Simulation summary

Within r2SCAN+rVV10 shifted to the HSE06 gap, Fr2LiAmI6 in Fm-3m, cubic is found to have a refractive index at long wavelengths of 2.00, an electronic permittivity of 4.01, a refractive index at 589 nm of 1.89, an onset of direct absorption at 1 per μm of 1.66 eV, a calculated onset above band gap of 0.09 eV and an onset of direct absorption at 10 per μm of 1.93 eV.
Within r2SCAN shifted to the HSE06 gap, LiSrNpO5 in C2/c, monoclinic is found to have a refractive index at long wavelengths of 1.98, an electronic permittivity of 3.93, a refractive index at 589 nm of 2.05, a birefringence at long wavelengths of 0.059, a birefringence at 589 nm of 0.037 and a Abbe number of 19.